Calculations on a (110)-oriented cubic AgInBi surface (No. 216) (film thickness 9.6 Å) with r²SCAN+SOC (remark: doubtful) yield an electronic density of states near the Fermi level (within about 0.2 eV) of 0.452 states/eV per atom.
Calculations on SrNiSi3 (I4mm) with MGGAC yield an electronic density of states near the Fermi level (within about 0.2 eV) of 0.305 states/eV per atom.
With HSE, we obtain for the (100) surface of Rh2AgGa2 (P4/mbm) (7.1 Å film) an electronic density of states near the Fermi level (within about 0.2 eV) of 0.365 states/eV per atom.
Calculations on the (110) surface of PtAu5Ag4 (P4/mmm) (8.1 Å film) with LDA (remark: doubtful) yield an electronic density of states near the Fermi level (within about 0.2 eV) of 0.381 states/eV per atom.
With N12, we obtain for a (001)-oriented monoclinic NiAuSn3 surface (No. 14) (film thickness 8.4 Å) an electronic density of states near the Fermi level (within about 0.2 eV) of 0.370 states/eV per atom.
With HSE, we obtain for rhombohedral SrAg2Zn (No. 166) an electronic density of states near the Fermi level (within about 0.2 eV) of 0.393 states/eV per atom and a ⟨v_F⟩ of 8.799 10⁵ m/s.
Calculations on hexagonal LaZnSi (No. 194) with r²SCAN+rVV10 yield an electronic density of states near the Fermi level (within about 0.2 eV) of 0.634 states/eV per atom.
Calculations on the (110) surface of AuAg8 (I4/mmm) (18.2 Å film) with v2-sregTM yield an electronic density of states near the Fermi level (within about 0.2 eV) of 0.262 states/eV per atom.
With GGA-PBEsol, we obtain for a (10-10)-oriented slab of CuIn (approx. thickness 11 Å, Al instead of the outermost In) an electronic density of states near the Fermi level (within about 0.2 eV) of 0.464 states/eV per atom.
Calculations on a (010)-oriented orthorhombic PtPd5Cu6 surface (No. 65) (film thickness 6.3 Å) with r²SCAN yield an electronic density of states near the Fermi level (within about 0.2 eV) of 1.149 states/eV per atom.
Calculations on a (11-20) film of PdSnSe2 (about 8 Å thick (on the ordered crystal's own axes), with Fe for the outermost Sn) with GGA-PBEsol yield an electronic density of states near the Fermi level (within about 0.2 eV) of 0.540 states/eV per atom, a spin polarization near the Fermi level of 9.82 % and a maximum local spin moment of 2.583 μB.
Calculations on a (100)-oriented tetragonal TiPdNiAu surface (No. 119) (film thickness 7.7 Å) with MS-B86bl yield an electronic density of states near the Fermi level (within about 0.2 eV) of 0.886 states/eV per atom.
With r²SCAN+SOC, we obtain for Ti3WRu2 (P4/mmm) an electronic density of states near the Fermi level (within about 0.2 eV) of 0.551 states/eV per atom.
Calculations on the (11-20) surface of YMnC2 (P63/mmc) (8.4 Å film) with GGA-PBEsol (remark: doubtful) yield an electronic density of states near the Fermi level (within about 0.2 eV) of 0.464 states/eV per atom and a spin polarization near the Fermi level of -35.49 %.
Calculations on monoclinic WTi2VC4 (No. 12) with HSE yield an electronic density of states near the Fermi level (within about 0.2 eV) of 0.307 states/eV per atom.
With vdW-DF2, we obtain for a (110)-oriented tetragonal Sc3Zr surface (No. 123) (film thickness 6.8 Å) an electronic density of states near the Fermi level (within about 0.2 eV) of 2.373 states/eV per atom.
With HSE, we obtain for a (100)-oriented tetragonal HfTiTa2Ge2 surface (No. 107) (film thickness 3.8 Å) an electronic density of states near the Fermi level (within about 0.2 eV) of 0.890 states/eV per atom.
With GGA-PBEsol, we obtain for a (110)-oriented tetragonal CaLaYAg surface (No. 99) (film thickness 12.8 Å) an electronic density of states near the Fermi level (within about 0.2 eV) of 1.208 states/eV per atom.
Calculations on a (111)-oriented cubic Nb2Ru6B surface (No. 225) (film thickness 4.5 Å) with BEEF-vdW yield an electronic density of states near the Fermi level (within about 0.2 eV) of 1.383 states/eV per atom.
Calculations on a (010)-oriented monoclinic Mg2Pd3Zn4 surface (No. 12) (film thickness 7.8 Å) with MS-PBEl yield an electronic density of states near the Fermi level (within about 0.2 eV) of 0.342 states/eV per atom.
Calculations on a (100)-oriented tetragonal LaPt2B2C surface (No. 139) (film thickness 7.7 Å) with r²SCAN+SOC yield an electronic density of states near the Fermi level (within about 0.2 eV) of 0.433 states/eV per atom.
Calculations on a (11-20)-oriented hexagonal YHfPt4Ga2 surface (No. 187) (film thickness 10.7 Å) with r²SCAN yield an electronic density of states near the Fermi level (within about 0.2 eV) of 0.562 states/eV per atom.
With OFR2, we obtain for tetragonal MoRu3Al2 (No. 123) an electronic density of states near the Fermi level (within about 0.2 eV) of 0.638 states/eV per atom.
Calculations on a (11-20)-oriented rhombohedral Ge9C surface (No. 160) (film thickness 5.8 Å) with HSE yield an electronic density of states near the Fermi level (within about 0.2 eV) of 0.184 states/eV per atom.
Calculations on a (001)-oriented monoclinic Ba2PdGa2 surface (No. 12) (film thickness 10.6 Å) with HSE yield an electronic density of states near the Fermi level (within about 0.2 eV) of 0.627 states/eV per atom.
With GGA-PBEsol, we obtain for a (010)-oriented orthorhombic Nb2Ni2GeSi surface (No. 26) (film thickness 7.1 Å) an electronic density of states near the Fermi level (within about 0.2 eV) of 0.973 states/eV per atom.
Calculations on a (010)-oriented orthorhombic TaNbMoP3 surface (No. 38) (film thickness 9.8 Å) with TASK (remark: doubtful: the cells may differ in a second way, such as a distortion that only some of them made, so their differences needn't come from the stated change) yield an electronic density of states near the Fermi level (within about 0.2 eV) of 0.491 states/eV per atom.
With r²SCAN, we obtain for a (10-10)-oriented hexagonal ZrAu2Al surface (No. 194) (film thickness 7.6 Å) an electronic density of states near the Fermi level (within about 0.2 eV) of 0.649 states/eV per atom.
Calculations on a (10-10)-oriented hexagonal MgFe2 surface (No. 194) (film thickness 12.4 Å) with r²SCAN+rVV10 yield an electronic density of states near the Fermi level (within about 0.2 eV) of 0.654 states/eV per atom, a spin polarization near the Fermi level of -52.83 % and a maximum local spin moment of 3.031 μB.
Calculations on MnIr4 (I4/m) with r²SCAN+SOC (remark: not the ground state) yield an electronic density of states near the Fermi level (within about 0.2 eV) of 0.786 states/eV per atom, a maximum local spin moment of 3.576 μB and a max. abs. orbital moment on a single atom of 0.082 μB.
Calculations on a (001)-oriented tetragonal Zr8Cu surface (No. 139) (film thickness 6.3 Å) with r²SCAN+D3(BJ) yield an electronic density of states near the Fermi level (within about 0.2 eV) of 1.289 states/eV per atom.
Calculations on a (010)-oriented monoclinic Y2ScZr3N6 surface (No. 12) (film thickness 14.7 Å) with GGA-PBEsol yield an electronic density of states near the Fermi level (within about 0.2 eV) of 0.376 states/eV per atom.